{"compound": "PbNb3S6", "space_group": "No. 193", "system": "r2SCAN structure", "method": "r2SCAN + Boltzmann transport with a constant mean free path", "remark": "this method missed its lab check; so anisotropic that a polycrystal's value can lie far from the mean; numerically unsure, as it hardly conducts in one direction", "ordinary weak-field Hall coefficient at 295 K (negative if electron-like) (field along a) [×10⁻¹⁰ m³/C]": 8.54, "ordinary weak-field Hall coefficient at 295 K (negative if electron-like) (field along c) [×10⁻¹⁰ m³/C]": 16.3, "ordinary weak-field Hall coefficient at 295 K (negative if electron-like) (averaged over directions) [×10⁻¹⁰ m³/C]": 11.1}
{"compound": "YNiSi", "space_group": "No. 62", "system": "r2SCAN structure, axes b < a < c", "method": "PBEsol + Boltzmann transport with a constant relaxation time", "remark": "the same calculation in r2SCAN missed its lab check on Hall coefficients for a constant mean free path; so anisotropic that a polycrystal's value can lie far from the mean", "ordinary weak-field Hall coefficient at 295 K (negative if electron-like) (field along a) [×10⁻¹⁰ m³/C]": 5.35, "ordinary weak-field Hall coefficient at 295 K (negative if electron-like) (field along b) [×10⁻¹⁰ m³/C]": -0.919, "ordinary weak-field Hall coefficient at 295 K (negative if electron-like) (field along c) [×10⁻¹⁰ m³/C]": 2.84, "ordinary weak-field Hall coefficient at 295 K (negative if electron-like) (averaged over directions) [×10⁻¹⁰ m³/C]": 2.42}
{"compound": "B19 MoRh", "space_group": "Pmma", "system": "axes b < a < c", "method": "PBEsol + Boltzmann transport with electron-phonon scattering", "remark": "the same calculation in r2SCAN missed its lab check on Hall coefficients for a constant mean free path; the lattice has imaginary phonons at 295 K in one or more functionals", "ordinary weak-field Hall coefficient at 295 K (negative if electron-like) (field along a) [×10⁻¹⁰ m³/C]": 2.21, "ordinary weak-field Hall coefficient at 295 K (negative if electron-like) (field along b) [×10⁻¹⁰ m³/C]": 3.29, "ordinary weak-field Hall coefficient at 295 K (negative if electron-like) (field along c) [×10⁻¹⁰ m³/C]": 1.56, "ordinary weak-field Hall coefficient at 295 K (negative if electron-like) (averaged over directions) [×10⁻¹⁰ m³/C]": 2.36, "phonon-limited Hall mobility at 295 K (from the means over directions) [cm²/(V s)]": 22}
{"compound": "epsilon-Ni3N", "system": "r2SCAN structure", "method": "LAK + Boltzmann transport with a constant mean free path", "remark": "the same calculation in r2SCAN missed its lab check; so anisotropic that a polycrystal's value can lie far from the mean", "ordinary weak-field Hall coefficient at 295 K (negative if electron-like) (field along a) [×10⁻¹⁰ m³/C]": 2.70, "ordinary weak-field Hall coefficient at 295 K (negative if electron-like) (field along c) [×10⁻¹⁰ m³/C]": 5.57, "ordinary weak-field Hall coefficient at 295 K (negative if electron-like) (averaged over directions) [×10⁻¹⁰ m³/C]": 3.66}
{"compound": "BaAu2Sb2", "space_group": "No. 11", "system": "r2SCAN structure, axes b < a < c", "method": "HSE06 + Boltzmann transport with a constant mean free path", "remark": "the same calculation in r2SCAN missed its lab check; without dispersion, so weakly bound layers or chains may lie too far apart; so anisotropic that a polycrystal's value can lie far from the mean", "ordinary weak-field Hall coefficient at 295 K (negative if electron-like) (averaged over directions) [×10⁻¹⁰ m³/C]": 3.83}
{"compound": "NaPd3Si2", "space_group": "No. 44", "system": "r2SCAN structure, axes c < a < b", "method": "HSE06 + Boltzmann transport with a constant mean free path", "remark": "the same calculation in r2SCAN missed its lab check", "ordinary weak-field Hall coefficient at 295 K (negative if electron-like) (field along a) [×10⁻¹⁰ m³/C]": 3.24, "ordinary weak-field Hall coefficient at 295 K (negative if electron-like) (field along b) [×10⁻¹⁰ m³/C]": -13.9, "ordinary weak-field Hall coefficient at 295 K (negative if electron-like) (field along c) [×10⁻¹⁰ m³/C]": -7.57, "ordinary weak-field Hall coefficient at 295 K (negative if electron-like) (averaged over directions) [×10⁻¹⁰ m³/C]": -6.09}
{"compound": "Pd2B", "space_group": "Pnnm", "system": "r2SCAN structure, axes c < a < b", "method": "r2SCAN + Boltzmann transport with a constant relaxation time", "remark": "this method missed its lab check on Hall coefficients for a constant mean free path; so anisotropic that a polycrystal's value can lie far from the mean", "ordinary weak-field Hall coefficient at 295 K (negative if electron-like) (field along a) [×10⁻¹⁰ m³/C]": 1.80, "ordinary weak-field Hall coefficient at 295 K (negative if electron-like) (field along b) [×10⁻¹⁰ m³/C]": -0.197, "ordinary weak-field Hall coefficient at 295 K (negative if electron-like) (field along c) [×10⁻¹⁰ m³/C]": 1.11, "ordinary weak-field Hall coefficient at 295 K (negative if electron-like) (averaged over directions) [×10⁻¹⁰ m³/C]": 0.906}
{"compound": "LuNiSn", "space_group": "No. 62", "system": "r2SCAN structure, axes b < a < c", "method": "r2SCAN + Boltzmann transport with a constant mean free path", "remark": "this method missed its lab check", "ordinary weak-field Hall coefficient at 295 K (negative if electron-like) (field along a) [×10⁻¹⁰ m³/C]": 4.81, "ordinary weak-field Hall coefficient at 295 K (negative if electron-like) (field along b) [×10⁻¹⁰ m³/C]": -0.077, "ordinary weak-field Hall coefficient at 295 K (negative if electron-like) (field along c) [×10⁻¹⁰ m³/C]": 2.17, "ordinary weak-field Hall coefficient at 295 K (negative if electron-like) (averaged over directions) [×10⁻¹⁰ m³/C]": 2.30}
{"compound": "YPd5Al2", "space_group": "No. 139", "system": "r2SCAN structure", "method": "LAK + Boltzmann transport with a constant mean free path", "remark": "the same calculation in r2SCAN missed its lab check; the mean Hall coefficient's sign depends on the scattering that is assumed; so anisotropic that a polycrystal's value can lie far from the mean", "ordinary weak-field Hall coefficient at 295 K (negative if electron-like) (field along a) [×10⁻¹⁰ m³/C]": 0.104, "ordinary weak-field Hall coefficient at 295 K (negative if electron-like) (field along c) [×10⁻¹⁰ m³/C]": 2.21, "ordinary weak-field Hall coefficient at 295 K (negative if electron-like) (averaged over directions) [×10⁻¹⁰ m³/C]": 0.805}
{"compound": "CaPtIn", "space_group": "No. 62", "system": "r2SCAN structure, axes b < a < c", "method": "LAK + Boltzmann transport with a constant relaxation time", "remark": "the same calculation in r2SCAN missed its lab check on Hall coefficients for a constant mean free path; so anisotropic that a polycrystal's value can lie far from the mean", "ordinary weak-field Hall coefficient at 295 K (negative if electron-like) (field along a) [×10⁻¹⁰ m³/C]": 5.05, "ordinary weak-field Hall coefficient at 295 K (negative if electron-like) (field along b) [×10⁻¹⁰ m³/C]": 0.364, "ordinary weak-field Hall coefficient at 295 K (negative if electron-like) (field along c) [×10⁻¹⁰ m³/C]": 2.25, "ordinary weak-field Hall coefficient at 295 K (negative if electron-like) (averaged over directions) [×10⁻¹⁰ m³/C]": 2.55}
{"compound": "Ca5Hg3", "space_group": "No. 140", "system": "r2SCAN structure", "method": "r2SCAN + Boltzmann transport with a constant relaxation time", "remark": "this method missed its lab check on Hall coefficients for a constant mean free path", "ordinary weak-field Hall coefficient at 295 K (negative if electron-like) (field along a) [×10⁻¹⁰ m³/C]": -0.303, "ordinary weak-field Hall coefficient at 295 K (negative if electron-like) (field along c) [×10⁻¹⁰ m³/C]": -4.13, "ordinary weak-field Hall coefficient at 295 K (negative if electron-like) (averaged over directions) [×10⁻¹⁰ m³/C]": -1.58}
{"compound": "YB6", "space_group": "No. 221", "system": "r2SCAN structure", "method": "PBEsol + Boltzmann transport with a constant relaxation time", "remark": "the same calculation in r2SCAN missed its lab check on Hall coefficients for a constant mean free path", "ordinary weak-field Hall coefficient at 295 K (negative if electron-like) [×10⁻¹⁰ m³/C]": -3.73}
{"compound": "PdAl2", "space_group": "Fm-3m", "system": "r2SCAN structure", "method": "r2SCAN + SOC + Boltzmann transport with a constant relaxation time", "remark": "the same calculation in r2SCAN missed its lab check on Hall coefficients for a constant mean free path", "ordinary weak-field Hall coefficient at 295 K (negative if electron-like) [×10⁻¹⁰ m³/C]": 0.727}
{"compound": "LaI2", "space_group": "No. 139", "system": "r2SCAN structure", "method": "HSE06 + Boltzmann transport with a constant mean free path", "remark": "the same calculation in r2SCAN missed its lab check; without dispersion, so weakly bound layers or chains may lie too far apart; the mean Hall coefficient's sign depends on the scattering that is assumed; so anisotropic that a polycrystal's value can lie far from the mean; numerically unsure, as it hardly conducts in one direction", "ordinary weak-field Hall coefficient at 295 K (negative if electron-like) (field along a) [×10⁻¹⁰ m³/C]": 3.60, "ordinary weak-field Hall coefficient at 295 K (negative if electron-like) (field along c) [×10⁻¹⁰ m³/C]": 6.34, "ordinary weak-field Hall coefficient at 295 K (negative if electron-like) (averaged over directions) [×10⁻¹⁰ m³/C]": 4.52}
{"compound": "Pt2CuAl", "space_group": "P4/mmm", "system": "r2SCAN structure", "method": "r2SCAN + Boltzmann transport with a constant mean free path", "remark": "this method missed its lab check", "ordinary weak-field Hall coefficient at 295 K (negative if electron-like) (field along a) [×10⁻¹⁰ m³/C]": 3.45, "ordinary weak-field Hall coefficient at 295 K (negative if electron-like) (field along c) [×10⁻¹⁰ m³/C]": 9.46, "ordinary weak-field Hall coefficient at 295 K (negative if electron-like) (averaged over directions) [×10⁻¹⁰ m³/C]": 5.46}
{"compound": "Li2Sb", "space_group": "No. 190", "system": "r2SCAN structure", "method": "LAK + Boltzmann transport with a constant relaxation time", "remark": "the same calculation in r2SCAN missed its lab check on Hall coefficients for a constant mean free path; a component's sign depends on the scattering that is assumed; may not be converged; so anisotropic that a polycrystal's value can lie far from the mean", "ordinary weak-field Hall coefficient at 295 K (negative if electron-like) (field along a) [×10⁻¹⁰ m³/C]": 12.1, "ordinary weak-field Hall coefficient at 295 K (negative if electron-like) (field along c) [×10⁻¹⁰ m³/C]": 41.8, "ordinary weak-field Hall coefficient at 295 K (negative if electron-like) (averaged over directions) [×10⁻¹⁰ m³/C]": 22.0}
{"compound": "YPdZn", "space_group": "No. 62", "system": "r2SCAN structure, axes b < a < c", "method": "HSE06 + Boltzmann transport with a constant mean free path", "remark": "the same calculation in r2SCAN missed its lab check; so anisotropic that a polycrystal's value can lie far from the mean", "ordinary weak-field Hall coefficient at 295 K (negative if electron-like) (field along a) [×10⁻¹⁰ m³/C]": 2.03, "ordinary weak-field Hall coefficient at 295 K (negative if electron-like) (field along b) [×10⁻¹⁰ m³/C]": 2.01, "ordinary weak-field Hall coefficient at 295 K (negative if electron-like) (field along c) [×10⁻¹⁰ m³/C]": 2.59, "ordinary weak-field Hall coefficient at 295 K (negative if electron-like) (averaged over directions) [×10⁻¹⁰ m³/C]": 2.21}
{"compound": "Sr3Al2Sn2", "space_group": "Immm", "system": "r2SCAN structure, axes a < b < c", "method": "r2SCAN + SOC + Boltzmann transport with a constant relaxation time", "remark": "the same calculation in r2SCAN missed its lab check on Hall coefficients for a constant mean free path; a component's sign depends on the scattering that is assumed; so anisotropic that a polycrystal's value can lie far from the mean", "ordinary weak-field Hall coefficient at 295 K (negative if electron-like) (field along a) [×10⁻¹⁰ m³/C]": 3.07, "ordinary weak-field Hall coefficient at 295 K (negative if electron-like) (field along b) [×10⁻¹⁰ m³/C]": 0.668, "ordinary weak-field Hall coefficient at 295 K (negative if electron-like) (field along c) [×10⁻¹⁰ m³/C]": 5.78, "ordinary weak-field Hall coefficient at 295 K (negative if electron-like) (averaged over directions) [×10⁻¹⁰ m³/C]": 3.17}
{"compound": "LaZnSn", "space_group": "P63/mmc", "system": "r2SCAN structure", "method": "LAK + Boltzmann transport with a constant relaxation time", "remark": "the same calculation in r2SCAN missed its lab check on Hall coefficients for a constant mean free path; the mean Hall coefficient's sign depends on the scattering that is assumed", "ordinary weak-field Hall coefficient at 295 K (negative if electron-like) (field along a) [×10⁻¹⁰ m³/C]": 3.44, "ordinary weak-field Hall coefficient at 295 K (negative if electron-like) (field along c) [×10⁻¹⁰ m³/C]": 22.7, "ordinary weak-field Hall coefficient at 295 K (negative if electron-like) (averaged over directions) [×10⁻¹⁰ m³/C]": 9.87}
{"compound": "Pd2As", "space_group": "No. 36", "system": "r2SCAN structure, axes a < c < b", "method": "PBEsol + Boltzmann transport with a constant mean free path", "remark": "the same calculation in r2SCAN missed its lab check", "ordinary weak-field Hall coefficient at 295 K (negative if electron-like) (field along a) [×10⁻¹⁰ m³/C]": -10.4, "ordinary weak-field Hall coefficient at 295 K (negative if electron-like) (field along b) [×10⁻¹⁰ m³/C]": 0.936, "ordinary weak-field Hall coefficient at 295 K (negative if electron-like) (field along c) [×10⁻¹⁰ m³/C]": 3.65, "ordinary weak-field Hall coefficient at 295 K (negative if electron-like) (averaged over directions) [×10⁻¹⁰ m³/C]": -1.95}
{"compound": "Mg3Ir", "space_group": "No. 194", "system": "r2SCAN structure", "method": "LAK + Boltzmann transport with a constant mean free path", "remark": "the same calculation in r2SCAN missed its lab check", "ordinary weak-field Hall coefficient at 295 K (negative if electron-like) (field along a) [×10⁻¹⁰ m³/C]": 1.12, "ordinary weak-field Hall coefficient at 295 K (negative if electron-like) (field along c) [×10⁻¹⁰ m³/C]": 1.38, "ordinary weak-field Hall coefficient at 295 K (negative if electron-like) (averaged over directions) [×10⁻¹⁰ m³/C]": 1.20}
{"compound": "Zr2Be17", "space_group": "R-3m", "system": "r2SCAN structure", "method": "PBEsol + Boltzmann transport with a constant mean free path", "remark": "the same calculation in r2SCAN missed its lab check", "ordinary weak-field Hall coefficient at 295 K (negative if electron-like) (field along a) [×10⁻¹⁰ m³/C]": 0.617, "ordinary weak-field Hall coefficient at 295 K (negative if electron-like) (field along c) [×10⁻¹⁰ m³/C]": 0.451, "ordinary weak-field Hall coefficient at 295 K (negative if electron-like) (averaged over directions) [×10⁻¹⁰ m³/C]": 0.561}
{"compound": "ZrGeTe", "space_group": "No. 129", "system": "r2SCAN structure", "method": "r2SCAN + Boltzmann transport with a constant mean free path", "remark": "this method missed its lab check; so anisotropic that a polycrystal's value can lie far from the mean", "ordinary weak-field Hall coefficient at 295 K (negative if electron-like) (field along a) [×10⁻¹⁰ m³/C]": -19.9, "ordinary weak-field Hall coefficient at 295 K (negative if electron-like) (field along c) [×10⁻¹⁰ m³/C]": 1.66, "ordinary weak-field Hall coefficient at 295 K (negative if electron-like) (averaged over directions) [×10⁻¹⁰ m³/C]": -12.7}
{"compound": "LiRuSn4", "space_group": "No. 140", "system": "r2SCAN structure", "method": "PBEsol + Boltzmann transport with a constant relaxation time", "remark": "the same calculation in r2SCAN missed its lab check on Hall coefficients for a constant mean free path; so anisotropic that a polycrystal's value can lie far from the mean", "ordinary weak-field Hall coefficient at 295 K (negative if electron-like) (field along a) [×10⁻¹⁰ m³/C]": 5.21, "ordinary weak-field Hall coefficient at 295 K (negative if electron-like) (field along c) [×10⁻¹⁰ m³/C]": 13.8, "ordinary weak-field Hall coefficient at 295 K (negative if electron-like) (averaged over directions) [×10⁻¹⁰ m³/C]": 8.08}